Simulation summary

formula; symmetry; case; method; remark; result
theta-Al2O3 (001) slab model (space group C2/m, 6 cation layers, no substrate); -; 2×1 slab with NH3 adsorbed on both sides, 1 per 34 Å² on each, indexed to a 11.8 × 2.9 × 5.6 Å cell; PBEsol on r²SCAN+rVV10 geometries; not checked against measurements; "surface energy (mean of both faces, relative to the crystal and free NH3 at 0 K) 1.05 J/m²; energy relative to the bulk α (corundum, R-3c) phase and free NH3 at 0 K 281.1 meV per cation; energy of the crystal that it was cut from relative to the bulk α (corundum, R-3c) phase 94.7 meV per cation; energy change from the bare film (per NH3 taken up, negative if favorable) -2.782 eV"
ordered Hf0.5Zr0.5O2; Cmmm, orthorhombic; B substituting for Zr (B_Zr); DFT-HSE06; -; "distance from the B atom to its nearest neighbour, O (charge +3) 1.40 Å; displacement of the B atom from the lattice site (charge +3) 1.12 Å; distance from the B atom to its nearest neighbour, O (charge -1) 1.40 Å; displacement of the B atom from the lattice site (charge -1) 1.21 Å"
Si_Mo substitutional defect at the coincidence-site interface of tetragonal-phase MoSi2(110) and N-terminated WC-structured TaN(0001); -; Γ = 1/0.71 nm⁻² (antisite atoms), 4:9 surface-cell registry, azimuthal rotation 0.1°, TaN strained 2.8% and 2.5%; DFT-r2SCAN; "not checked against measurements; an idealized interface, with no sites tried inside the TaN; the host has moments that may be an artifact; the fracture surfaces are metastable"; free-surface segregation energy from a substitutional site in bulk MoSi2 (negative if bound) (antisite atom on the MoSi2 fracture surface) -6.99 eV
InGaZnO4 with an amorphous structure; -; "O atom (bonded to 1 In and 3 Zn; 3.25 Å from the defect) at interstitial H (charge +1; as a hydroxyl; nearest metals Ga at 2.4 Å, Zn at 2.5 Å, Zn at 2.7 Å, Zn at 2.8 Å and Ga at 2.9 Å)"; LAK on r²SCAN geometries; "such values missed their lab check; a learned potential made the glass; includes a lasting rearrangement of the glass"; quadrupole coupling C_Q of ¹⁷O 1.59 MHz
organosilicate glass (SiCOH) with one methyl group to each Si (modelled as Si22C22O33H66); -; reaction Si-O + NH3 → Si-NH2 + H-O of one molecule with one Si-O bond, at one 1.63 Å bond picked as typical, with the attacked Si bonded to 3 O and 1 C, and the leaving O to 2 Si at an angle of 133° to the bond; r²SCAN+rVV10; "not checked against measurements; the glass is a bond-switching model"; energy of the molecule beside the bond before it reacts (relative to the free gas and the empty glass) -0.15 eV
gas-phase dissociative electron attachment e⁻ + RhCp(CO) → Rh(CO) + Cp⁻; -; -; CCSD(T)//ωB97X-D3(BJ); "not checked against measurements; some of this molecule's thresholds have a large triples correction; a ground state's spin is unsure"; thermochemical threshold energy at 0 K 1.41 eV
clean Si(001)-2×1; -; band of the bend of SiH bonded to Ge and two Si (2 modes per cell) at the reacting site after the step SiH2Cl2(g) → SiHCl2* + H* (at the two atoms of one dimer (bare Si and bare Ge)), 2.4 nm² cell; r²SCAN+rVV10; "not checked against measurements; this method's intensities are noisy on Si and Ge, and weak ones by twofold or more; the product may have lower forms"; infrared intensity (per cell, field normal to the surface) 0.1 km/mol
amorphous-phase Al2SiO5; -; reaction Si-O + H2O → Si-OH + H-O of one molecule with one Si-O bond, at one 1.61 Å bond selected for low product energy, attacked Si coordinated by 4 O, leaving O by 1 Si and 1 Al, Si–O–Al angle 113°; transition-state theory on r²SCAN+rVV10; "not checked against measurements; a learned potential made the glass; other bonds change too; the search is unsure in glasses with a metal; the highest of 2 saddles; a higher saddle may lie on the way; no tunnelling or back reaction"; "log10 of the rate per bond in s⁻¹ (in equilibrium with the gas at 1 bar, 400 °C) -1.0; log10 of the rate per bond in s⁻¹ (in equilibrium with the gas at 1 bar, 900 °C) 3.9"
an isolated pair of neutral Mo and Ru atoms; -; lowest electronic state found, head-on collision, by centre-of-mass energy; scalar-relativistic CCSD(T); "not checked against measurements; less sure, as one determinant describes the pair poorly"; "distance of closest approach (at 1 eV) 1.635 Å; distance of closest approach (at 3 eV) 1.585 Å; distance of closest approach (at 10 eV) 1.479 Å; distance of closest approach (at 30 eV) 1.325 Å; distance of closest approach (at 100 eV) 1.112 Å"
one W atom on free-standing monolayer h-BN with a four-atom hole (one N and its three neighbours); -; -; r²SCAN+rVV10; "not checked against measurements; leaving the opening costs more"; barrier to pass through the sheet from where it lands 0.05 eV
hafnon (HfSiO4); -; Al substituting for Si (Al_Si); DFT-HSE06; -; "distance from the Al atom to its nearest neighbour, O (charge 0) 1.70 Å; displacement of the Al atom from the lattice site (charge 0) 0.16 Å; distance from the Al atom to its nearest neighbour, O (charge -1) 1.73 Å; displacement of the Al atom from the lattice site (charge -1) 0.00 Å"
GeTe; R3m, rhombohedral; polar rhombohedral structure, in tension along [0001], other stresses relaxed; DFT-r2SCAN; -; "transverse strain (perpendicular to the load and to [2-1-10], at 8.8% tensile strain) -1.3 %; transverse strain (perpendicular to the load and to [2-1-10], at 10% tensile strain) -1.5 %; transverse strain (perpendicular to the load and to [2-1-10], at 11% tensile strain) -1.6 %; transverse strain (perpendicular to the load and to [2-1-10], at 12.5% tensile strain) -1.8 %; transverse strain (perpendicular to the load and to [2-1-10], at 15% tensile strain) -2.2 %"
reaction Al(N(CH3)2)(MeCp)* → Al(N(CH3)2)* + (MeCp)* on Al/Sc-terminated Al3Sc(111); -; -; harmonic transition-state theory on optB88-vdW//rev-vdW-DF2; "the same calculation in rev-vdW-DF2 missed its lab check on barriers; the surface itself rearranges"; "log10 of the forward rate constant in s⁻¹ (200 °C) 9.3; log10 of the forward rate constant in s⁻¹ (300 °C) 9.9; log10 of the forward rate constant in s⁻¹ (400 °C) 10.3; log10 of the backward rate constant in s⁻¹ (300 °C, per site at unit coverages) 7.1"
the reaction Mo(NH2)F2* → Mo(NH)F2* + H* on Mo/N-terminated β-Mo2N(001); -; -; optB88-vdW//rev-vdW-DF2; this method puts whole depositions too far uphill; reaction energy (each species adsorbed separately) -0.06 eV
clean Mo(110); -; "reaction Hf(NMe2)4 → C8H23HfN4* + H* (by C-H scission; Hf(NMe2)4 = tetrakis(dimethylamido)hafnium) at a full inhibitor layer of trimethoxy(propyl)silane (bound by Si(nPr)(OMe)3 → SiC5H13O2* + CH2O* + ½ H2; 2.0 per nm²), less one molecule per cell,, 1.54 nm² supercell"; optB88-vdW//r²SCAN+rVV10; not checked against measurements; "transition-state energy (relative to the separated reactants) -0.52 eV; activation barrier (from the adsorbed state) 0.37 eV; shift of the transition-state energy by the inhibitor (inhibited less uninhibited surface, each at its best site) 2.26 eV; reaction energy (from the separated reactants to the adsorbed products) -1.58 eV"
AlCl adlayer on Al-terminated RuAl(100); -; surface cell area 1.07 nm²; rev-vdW-DF2; -; "work function (5.6 per nm²) 4.54 eV; mean Bader charge per adsorbate (5.6 per nm²) -0.22 e; work function (6.5 per nm²) 5.56 eV; mean Bader charge per adsorbate (6.5 per nm²) -0.19 e; work function (8.4 per nm²) 5.11 eV; mean Bader charge per adsorbate (8.4 per nm²) -0.12 e"